DFT results

a-InGaZnO4 model prepared by cooling at 3 K/ps, O atom (bonded to 1 In and 2 Ga; 2.32 Å from the defect) at an O vacancy (charge +2; the missing O was bonded to 2 In, 1 Ga and 1 Zn; nearest metals In at 2.3 Å, Zn at 2.4 Å, In at 2.4 Å, Ga at 2.7 Å and Zn at 3.2 Å) by r²SCAN (remark: such values missed their lab check; a learned potential made the glass) -> quadrupole coupling C_Q of ¹⁷O 5.54 MHz, field-gradient asymmetry η 0.28